Calculated properties

formula & symmetry & system & method & remark & result \\
\hline
KAlRu2O6 & Imm2 & - & PBEsol & doubtful: the average over energy may be far from the value at the Fermi level itself, and can even change the other way & D(E) averaged from about 0.2 eV below to about 0.2 eV above E_F 0.648 states/eV per atom \\
AgCuIn & P3m1 & - & RPBE & - & cell volume per atom 18.7 Å³ per atom \\
MgZnO2 & P-4m2 & -1% biaxial strain in the (001) plane & PBE & - & ε_zz (z normal to the (001) plane) 1.492 % \\
AuCuCl2 & P3m1 & - & PBEsol0 & - & calculated energy gap 1.57 eV \\
Ba2NbSnO6 & P4/mmm & - & LAK & doubtful & D(E) averaged from about 0.2 eV below to about 0.2 eV above E_F 0.238 states/eV per atom \\
Hf3ZrO8 & C2/m & - & LDA & - & calculated direct gap E_g,dir 3.702 eV \\
Co3NiSi8 & Cmmm & -1.6% biaxial strain in the (001) plane & PBEsol & - & cell volume per atom 12.3 Å³ per atom \\
Ge2N2O & Cmc2_1 & - & GLLB-SC & - & electron effective mass m* 0.33 m0 \\